First-principles data

crystal, case, method, remark, result
"2L BN (parallel, Ab/Bc)", "under +4% biaxial strain, stacking listed bottom to top, anions in uppercase", optB86b-vdW, not checked against measurements; sensitive to the choice of valence shells, interlayer spacing between the facing atomic planes 3.265 Å
a single Ru adatom on monolayer MoSe2, unreacted with the surface, HSE06+D3(BJ)//r2SCAN+rVV10, the same calculation in r2SCAN+rVV10 missed its lab check, binding energy against the free atom (positive if bound) 2.38 eV